Simulation summary

crystal; space group; functional; result
Hg3ZnS4; P-43m; r2SCAN+rVV10; formation energy -0.4 eV/atom
trigonal Ru2PbO6; P-31m; r2SCAN; V/N 14 Å^3/atom
tetragonal Pt2SeS; P-4m2; r2SCAN; "ρ 10.30 g/cc; energy relative to the most stable decomposition products 28 meV/atom"
trigonal Zr3Te4; P-3m1; r2SCAN+D4; V/N 27 Å^3/atom